RbAlO2 (Pna21, no. 33) was studied in DFT-PBEsol (remark: doubtful: it includes the strain energy of another functional's geometry), where its formation energy from the elements equals -2.6 eV/atom. ordered Mg0.4Zn0.6O (R3m, no. 160) was studied in DFT-PBEsol, where its formation energy from the elements equals -2.0 eV/atom.